SrCaOsH6 (space group F-43m) by PET-OMAD-S (machine-learned potential) → heat of formation -0.6 eV atom⁻¹
D022-TiGa3 (space group I4/mmm), (100) surface, 5.7 Å film by r2SCAN meta-GGA (remark: doubtful: it includes the strain energy of another functional's geometry) → surface energy γ 1.6 J/m²
zinc-blende CdS (space group F-43m), (110) surface, 18.7 Å film by DFT (PBE) → surface energy γ 0.4 J/m²
CsNC(010) surface (space group Amm2), film 11.5 angstroms in thickness by HSE06 hybrid DFT → ionization energy 6.8 eV
SnMg14Sb (space group Amm2), Sn_{Mg}⁰ center (site 1 of 7), 32 atoms per supercell, pure elements as reference by MACE-MPA-0 (machine-learned potential) → defect formation energy -0.4 eV
Au2SrO4 (space group I41/a), Au_{i}⁰ center, 28-site supercell by HSE06 hybrid DFT → calculated widest band gap in the vicinity of the Fermi level 1.922 eV, calculated energy separation between the highest filled and lowest empty states 0.376 eV, total magnetic moment per cell 0.997 μ_B, largest single-site spin moment (m_max) 0.221 μ_B
ZrHf3O8 (space group Pmm2), vanadium on the Hf site (site 1 of 2), substituted fraction x = 1/6 by SCAN (remark: doubtful: it includes the strain energy of another functional's geometry) → substitution energy E_sub 4.0 eV
MoNi (space group P4/mmm) by vdW-DF-cx (remark: doubtful: it includes the strain energy of another functional's geometry) → heat of formation 0.0 eV atom⁻¹
BiNbLi2O6 (space group R-3) by SevenNet-l3i5 (machine-learned potential) → lowest optical-branch frequency at the BZ center (negative for an imaginary mode) 112.0 cm⁻¹
Cr3Si-type AlNb3, Mg_{Al} center, 25% Mg substitution by r2SCAN meta-GGA → D(E) averaged from about 0.4 eV below to about 0.4 eV above EF 1.204 states/eV per atom
GeTe, Te_{Ge}⁰ center in a sheet, 36-site supercell by DFT (PBEsol) → calculated widest band gap in the vicinity of the Fermi level 0.321 eV, calculated energy separation between the highest filled and lowest empty states 0.321 eV
KCsBr2, (11-20) slab, thickness ≈ 7 Å, Na substituted for the outermost Cs by PBE0@PBE → calculated lowest direct band-gap energy E_dir 5.724 eV